First-principles data

WC predicts that MgY3N (Pm-3m) has a longitudinal speed of sound in a polycrystal of 5.704 km/s, a transverse speed of sound in a polycrystal of 3.371 km/s and an elastic Debye temperature of 393.4 K.
DFT (PBEsol) predicts that SrCaFe4Ge4 (Cmmm) has a longitudinal speed of sound in a polycrystal of 5.057 km/s, a transverse speed of sound in a polycrystal of 2.783 km/s and an elastic Debye temperature of 362.8 K.
DFT (PBEsol) gives HfNbRuZn (I4/mmm) a longitudinal speed of sound in a polycrystal of 4.620 km/s, a transverse speed of sound in a polycrystal of 2.112 km/s and an elastic Debye temperature of 279.5 K.
DFT (PBEsol) predicts that Na2YScSe2S2 (P2/m) has a longitudinal speed of sound in a polycrystal of 4.846 km/s, a transverse speed of sound in a polycrystal of 2.859 km/s and an elastic Debye temperature of 334.9 K.
DFT (PBEsol) gives Ru3Ti2Al (P-3m1) a longitudinal speed of sound in a polycrystal of 6.653 km/s, a transverse speed of sound in a polycrystal of 3.588 km/s and an elastic Debye temperature of 497.5 K.
PET-OMat-S (machine-learned potential) predicts that V6NiPt (Pm-3) has a longitudinal speed of sound in a polycrystal of 6.048 km/s, a transverse speed of sound in a polycrystal of 3.198 km/s and an elastic Debye temperature of 448.6 K.
MACE-MPA-0 (machine-learned potential) gives MnFeNiGa (F-43m) a longitudinal speed of sound in a polycrystal of 5.453 km/s, a transverse speed of sound in a polycrystal of 2.863 km/s and an elastic Debye temperature of 414.8 K.
DFT (PBEsol) gives K3RbAg2Sb2 (Pm) a longitudinal speed of sound in a polycrystal of 2.777 km/s, a transverse speed of sound in a polycrystal of 1.512 km/s and an elastic Debye temperature of 155.0 K.
r2SCAN meta-GGA gives TiAg2Au (I4/mmm) (remark: doubtful: it relaxed to a cell whose proportions differ from the given one's by over 8%) a longitudinal speed of sound in a polycrystal of 3.836 km/s, a transverse speed of sound in a polycrystal of 1.823 km/s and an elastic Debye temperature of 236.8 K.
DFT (PBEsol) predicts that CaIrAg (Imma) has a longitudinal speed of sound in a polycrystal of 4.255 km/s, a transverse speed of sound in a polycrystal of 2.156 km/s and an elastic Debye temperature of 270.2 K.
DFT (PBEsol) predicts that Nb2Co5Rh (I4/mmm) has a longitudinal speed of sound in a polycrystal of 6.778 km/s, a transverse speed of sound in a polycrystal of 3.837 km/s and an elastic Debye temperature of 554.1 K.
DFT (PBEsol) gives Fe2O5 (C2/m) (remark: not the ground state) a longitudinal speed of sound in a polycrystal of 5.996 km/s, a transverse speed of sound in a polycrystal of 3.566 km/s and an elastic Debye temperature of 541.3 K.
HSE06 hybrid DFT gives Hf3ZrIn2 (P-3m1) a longitudinal speed of sound in a polycrystal of 4.118 km/s, a transverse speed of sound in a polycrystal of 2.250 km/s and an elastic Debye temperature of 267.0 K.
PET-OMat-S (machine-learned potential) gives Ba2Sb (Fm-3m) a longitudinal speed of sound in a polycrystal of 2.838 km/s, a transverse speed of sound in a polycrystal of 1.550 km/s and an elastic Debye temperature of 142.2 K.
DFT (PBEsol) predicts that SrCaPb2TeSeS2 (Pm) has a longitudinal speed of sound in a polycrystal of 3.759 km/s, a transverse speed of sound in a polycrystal of 2.128 km/s and an elastic Debye temperature of 231.7 K.
PET-MAD-S 1.6 (machine-learned potential) gives Au3NbSe4 (P-43m) a longitudinal speed of sound in a polycrystal of 3.063 km/s, a transverse speed of sound in a polycrystal of 1.646 km/s and an elastic Debye temperature of 182.2 K.
DFT (PBEsol) gives Zn3Al3Sb2AsSe3 (Cm) a longitudinal speed of sound in a polycrystal of 4.601 km/s, a transverse speed of sound in a polycrystal of 2.529 km/s and an elastic Debye temperature of 288.2 K.
PET-OMAD-S (machine-learned potential) gives CaMg3 (Fm-3m) a longitudinal speed of sound in a polycrystal of 5.243 km/s, a transverse speed of sound in a polycrystal of 2.900 km/s and an elastic Debye temperature of 327.7 K.
PET-OMat-S (machine-learned potential) predicts that KNaBaSn (F-43m) has a longitudinal speed of sound in a polycrystal of 2.815 km/s, a transverse speed of sound in a polycrystal of 1.536 km/s and an elastic Debye temperature of 153.4 K.
DFT (PBEsol) predicts that Be2SeS (Cmmm) has a longitudinal speed of sound in a polycrystal of 6.383 km/s, a transverse speed of sound in a polycrystal of 3.513 km/s and an elastic Debye temperature of 460.6 K.
PET-OMat-S (machine-learned potential) gives YAuAgMg (F-43m) a longitudinal speed of sound in a polycrystal of 3.247 km/s, a transverse speed of sound in a polycrystal of 1.196 km/s and an elastic Debye temperature of 146.2 K.
PET-OMAD-S (machine-learned potential) predicts that SrCu5 (F-43m) has a longitudinal speed of sound in a polycrystal of 3.867 km/s, a transverse speed of sound in a polycrystal of 1.544 km/s and an elastic Debye temperature of 211.5 K.
DFT (PBEsol) gives SrAuGa2Sn (Imm2) a longitudinal speed of sound in a polycrystal of 3.407 km/s, a transverse speed of sound in a polycrystal of 1.651 km/s and an elastic Debye temperature of 195.2 K.
DFT (PBEsol) gives LaPdGaAl2 (Imm2) a longitudinal speed of sound in a polycrystal of 4.906 km/s, a transverse speed of sound in a polycrystal of 2.629 km/s and an elastic Debye temperature of 322.8 K.